First-principles data

compound, case, method, unit-cell edge length a [Å], "doped-site bond distance d_avg, averaged over the 4 nearest neighbours [Å]", change in cell volume per atom [%]
copper(II) aluminate spinel, "Cl substituting for O, 12.5% Cl doping", DFT (r2SCAN), 8.284, 2.358, 7.850